We ran r2SCAN+rVV10 on Ba₂AlSiP (P2₁/m) and found that its B/G is 1.97, its longitudinal sound velocity is 3.86 km/s, its sound velocity vT (shear mode) is 2.12 km/s, its average acoustic velocity is 2.37 km/s, its TD is 222 K and its minimal lattice thermal conductivity (k_min) is 0.45 W/m-K.
When Ba2YMnS5 (Cmc21) is calculated with r2SCAN+rVV10, the B/G is 2.00, the longitudinal sound velocity is 4.27 km/s, the sound velocity vT (shear mode) is 2.34 km/s, the average acoustic velocity is 2.61 km/s, the TD is 263 K and the minimal lattice thermal conductivity (k_min) is 0.57 W/m-K.
We ran r2SCAN on FeRuP₂ (Pmc2₁) (remark: metallic, and in good metals electrons carry most of the heat) and found that its B/G is 1.63, its longitudinal sound velocity is 6.92 km/s, its sound velocity vT (shear mode) is 4.02 km/s, its average acoustic velocity is 4.46 km/s, its TD is 574 K and its minimal lattice thermal conductivity (k_min) is 1.6 W/m-K.
We ran r2SCAN on Mo₂AlB₂ (P4/mbm) (remark: metallic, and in good metals electrons carry most of the heat) and found that its B/G is 1.67, its longitudinal sound velocity is 8.21 km/s, its sound velocity vT (shear mode) is 4.74 km/s, its average acoustic velocity is 5.26 km/s, its TD is 708 K and its minimal lattice thermal conductivity (k_min) is 2.0 W/m-K.
We ran r2SCAN on HfPd2Au4 (C2/m) (remark: metallic, and in good metals electrons carry most of the heat) and found that its B/G is 3.41, its longitudinal sound velocity is 3.75 km/s, its sound velocity vT (shear mode) is 1.72 km/s, its average acoustic velocity is 1.94 km/s, its TD is 225 K and its minimal lattice thermal conductivity (k_min) is 0.61 W/m-K.
We ran r2SCAN on AgScSe₂ (P3̄m1) and found that its B/G is 3.12, its longitudinal sound velocity is 4.06 km/s, its sound velocity vT (shear mode) is 1.93 km/s, its average acoustic velocity is 2.17 km/s, its TD is 231 K and its minimal lattice thermal conductivity (k_min) is 0.56 W/m-K.
When SrCaCu₂As₂ (P3̄m1) is calculated with r2SCAN, the B/G is 1.40, the longitudinal sound velocity is 4.97 km/s, the sound velocity vT (shear mode) is 3.01 km/s, the average acoustic velocity is 3.33 km/s, the TD is 359 K and the minimal lattice thermal conductivity (k_min) is 0.80 W/m-K.
We ran r2SCAN+rVV10 on β-V₂O₅ (P2₁/m) and found that its B/G is 1.37, its longitudinal sound velocity is 5.77 km/s, its sound velocity vT (shear mode) is 3.51 km/s, its average acoustic velocity is 3.88 km/s, its TD is 517 K and its minimal lattice thermal conductivity (k_min) is 1.4 W/m-K.
When HfS (I4₁md) is calculated with r2SCAN, the B/G is 1.52, the longitudinal sound velocity is 5.44 km/s, the sound velocity vT (shear mode) is 3.22 km/s, the average acoustic velocity is 3.56 km/s, the TD is 412 K and the minimal lattice thermal conductivity (k_min) is 0.99 W/m-K.
When Yb₂Ge (Pnma) is calculated with r2SCAN, the B/G is 1.92, the longitudinal sound velocity is 2.84 km/s, the sound velocity vT (shear mode) is 1.57 km/s, the average acoustic velocity is 1.75 km/s, the TD is 177 K and the minimal lattice thermal conductivity (k_min) is 0.38 W/m-K.
When Ti5Ge3 (I4/mcm) is calculated with r2SCAN (remark: metallic, and in good metals electrons carry most of the heat), the B/G is 1.60, the longitudinal sound velocity is 6.43 km/s, the sound velocity vT (shear mode) is 3.75 km/s, the average acoustic velocity is 4.16 km/s, the TD is 491 K and the minimal lattice thermal conductivity (k_min) is 1.2 W/m-K.
When Cu₂Co₃O₈ (P1̄) is calculated with r2SCAN+U, the B/G is 1.89, the longitudinal sound velocity is 7.61 km/s, the sound velocity vT (shear mode) is 4.24 km/s, the average acoustic velocity is 4.72 km/s, the TD is 676 K and the minimal lattice thermal conductivity (k_min) is 2.1 W/m-K.
We ran r2SCAN on Ta₂FePtSn₂ (I4̄2d) and found that its B/G is 2.23, its longitudinal sound velocity is 4.81 km/s, its sound velocity vT (shear mode) is 2.55 km/s, its average acoustic velocity is 2.85 km/s, its TD is 319 K and its minimal lattice thermal conductivity (k_min) is 0.78 W/m-K.
We ran r2SCAN+rVV10 on C24H38N4NiO4P2S4 (P-1) and found that its B/G is 2.34, its longitudinal sound velocity is 3.60 km/s, its sound velocity vT (shear mode) is 1.88 km/s, its average acoustic velocity is 2.10 km/s, its TD is 286 K and its minimal lattice thermal conductivity (k_min) is 0.86 W/m-K.
We ran r2SCAN on Ho₂O₃ (Ia3̄) and found that its B/G is 2.28, its longitudinal sound velocity is 5.42 km/s, its sound velocity vT (shear mode) is 2.85 km/s, its average acoustic velocity is 3.19 km/s, its TD is 389 K and its minimal lattice thermal conductivity (k_min) is 1.0 W/m-K. As measured, it has a longitudinal speed of sound of 5.139 km/s (Mn2O3 type, polycrystal, 298 K, resonance), a transverse speed of sound of 2.793 km/s (Mn2O3 type, polycrystal, 298 K, resonance) and a Debye temperature of 376.9 K (Mn2O3 type, polycrystal, 298 K, from elastic constants).
We ran r2SCAN on CaLaNi₂P₂ (P3̄m1) (remark: metallic, and in good metals electrons carry most of the heat) and found that its B/G is 1.96, its longitudinal sound velocity is 5.61 km/s, its sound velocity vT (shear mode) is 3.09 km/s, its average acoustic velocity is 3.44 km/s, its TD is 388 K and its minimal lattice thermal conductivity (k_min) is 0.94 W/m-K.